Compound; Case; Theory; Remark; Result
OH/NH-terminated β-Si₃N₄(0001) with 6.0 OH nm⁻² and 6.0 NH nm⁻²; "Cl atom (bonded to Hf; accepting an H bond from N, accepting an H bond from O; one of 4 alike) of intact adsorbed HfCl4, θ = 0.67 nm⁻²"; HSE06 ΔSCF on r2SCAN+rVV10 geometries; "not checked against measurements; the surface is metastable, as it has a lower form; a bond of the surface opens"; core-level Cl 2p3/2 binding-energy shift (relative to Cl bonded to Hf in gaseous HfCl4) -1.77 eV
surface-hydroxylated m-HfO₂(1̄11) (2.3 OH_t and 2.3 OH_br per nm²); "Cl atom (in Cl2HHfO; bonded to Hf) of the adsorbed product of the step O-HfCl3* + H2O → O-HfCl2(OH)* + HCl (earlier: HfCl4 binds at O-H and loses Cl as HCl), θ = 0.76 nm⁻²"; HSE06 ΔSCF on r2SCAN+rVV10 geometries; "not checked against measurements; the product may have lower forms"; core-level Cl 2p3/2 binding-energy shift (relative to Cl bonded to Hf in gaseous HfCl4) -2.24 eV
adsorbate-free Mo(110); Cl atom (bonded to H, and to Mo of the surface) of intact adsorbed HCl, θ = 0.89 nm⁻²; PBEsol ΔSCF on r2SCAN+rVV10 geometries; "not checked against measurements; at best metastable, as a reacted form is lower"; core-level Cl 2p3/2 binding-energy shift (relative to Cl bonded to H in gaseous HCl, after adding the adsorbate-free surface's work function) -1.99 eV
(0001)-oriented α-Al₂O₃ with its surface hydroxylated to 15.3 bridging OH per nm²; "Cl atom (in Cl3Ti; bonded to Ti; accepting an H bond from O; Cl-Ti 2.27 Å; one of 2 alike) of the adsorbed product of the step O-H* + TiCl4 → O-TiCl3* + HCl, θ = 0.73 nm⁻²"; PBEsol ΔSCF on r2SCAN+rVV10 geometries; "not checked against measurements; the product may have lower forms"; core-level Cl 2p3/2 binding-energy shift (relative to Cl bonded to Ti in gaseous TiCl4) -3.40 eV
pristine GaN (101̄0) facet; "Cl atom (in Cl2MoO2; bonded to Mo, and to Ga of the surface) of reacted MoO2Cl2 (split into ClMoO2 (on Ga and N) and Cl (on Ga)), θ = 1.01 nm⁻²"; HSE06 ΔSCF on r2SCAN+rVV10 geometries; "not checked against measurements; other products may be lower"; core-level Cl 2p3/2 binding-energy shift (relative to Cl bonded to Mo in gaseous MoO2Cl2) -2.69 eV
hydroxylated α-cristobalite SiO₂(101) (single silanols, 4.9 OH/nm²); "Cl atom (in Cl2HHf; bonded to Hf; one of 2 alike) of the adsorbed product of the step O-HfCl3* + H2 → O-HfHCl2* + HCl (earlier: HfCl4 binds at O-H and loses Cl as HCl), θ = 0.61 nm⁻²"; PBEsol ΔSCF on r2SCAN+rVV10 geometries; "not checked against measurements; the product may have lower forms"; core-level Cl 2p3/2 binding-energy shift (relative to Cl bonded to Hf in gaseous HfCl4) -1.48 eV
pristine RuAl (110) facet; "Cl atom (bonded to Al and 2 Ru of the surface; one of 2 alike) of reacted SiCl4 (split into Cl2Si (on Ru) and 2 × Cl (on Al and Ru)), θ = 1.00 nm⁻²"; r2SCAN ΔSCF on r2SCAN+rVV10 geometries; "not checked against measurements; other products may be lower"; "core-level Cl 2p3/2 binding-energy shift (relative to Cl bonded to Si in gaseous SiCl4, after adding the adsorbate-free surface's work function) -3.11 eV; initial-state part of the Cl 2p3/2 shift (relative to Cl bonded to Si in gaseous SiCl4, after adding the adsorbate-free surface's work function) 0.15 eV; final-state (screening) part of the Cl 2p3/2 shift (relative to Cl bonded to Si in gaseous SiCl4, after adding the adsorbate-free surface's work function) -3.26 eV"
bare Si(100), with buckled dimers (p(2×2)); "Cl atom (in Cl2Zr; bonded to Zr; one of 2 alike) of reacted ZrCl4 (split into Cl2Zr (on Si) and 2 × Cl (on Si)), coverage 0.85 per nm²"; PBEsol ΔSCF on r2SCAN+rVV10 geometries; "not checked against measurements; other products may be lower"; core-level Cl 2p3/2 binding-energy shift (relative to Cl bonded to Zr in gaseous ZrCl4) -2.16 eV
adsorbate-free Ru(0001); "Cl atom (bonded to 3 Ru of the surface; one of 3 alike) of the adsorbed product of the step TiCl2* → TiCl* + Cl* (earlier: TiCl4 dissociates at its bond to Cl, then the fragment gives Cl to the face), θ = 0.99 nm⁻²"; r2SCAN ΔSCF on r2SCAN+rVV10 geometries; "not checked against measurements; the product may have lower forms"; "core-level Cl 2p3/2 binding-energy shift (relative to Cl bonded to Ti in gaseous TiCl4, after adding the adsorbate-free surface's work function) -2.12 eV; initial-state part of the Cl 2p3/2 shift (relative to Cl bonded to Ti in gaseous TiCl4, after adding the adsorbate-free surface's work function) 0.70 eV; final-state (screening) part of the Cl 2p3/2 shift (relative to Cl bonded to Ti in gaseous TiCl4, after adding the adsorbate-free surface's work function) -2.82 eV"
bare anatase TiO2(101); Cl atom (bonded to 2 Ti of the surface) of the adsorbed product of the step MoO2Cl* → MoO2* + Cl* (earlier: MoO2Cl2 dissociates at its bond to Cl), coverage 0.86 per nm²; PBEsol ΔSCF on r2SCAN+rVV10 geometries; "not checked against measurements; the product may have lower forms"; core-level Cl 2p3/2 binding-energy shift (relative to Cl bonded to Mo in gaseous MoO2Cl2) -2.66 eV
pristine (001) facet of C54-type TiSi₂; Cl atom (bonded to Ti of the surface) of reacted SiHCl3 (split into Cl2HSi (on Si and Ti) and Cl (on Ti)), θ = 0.64 nm⁻²; RPBE ΔSCF on r2SCAN+rVV10 geometries; "not checked against measurements; the thin slab distorts; the surface is metastable, as it has a lower form; other products may be lower"; core-level Cl 2p3/2 binding-energy shift (relative to Cl bonded to Si in gaseous SiHCl3, after adding the adsorbate-free surface's work function) -4.70 eV
Ir(111), with a quarter layer of O in fcc hollows (2×2); "Cl atom (in Cl2P; bonded to P) of reacted PCl3 (split into Cl2P (on Ir and O) and Cl (on Ir)), coverage 0.98 per nm²"; RPBE ΔSCF on r2SCAN+rVV10 geometries; "not checked against measurements; other products may be lower"; core-level Cl 2p3/2 binding-energy shift (relative to Cl bonded to P in gaseous PCl3, after adding the adsorbate-free surface's work function) -1.79 eV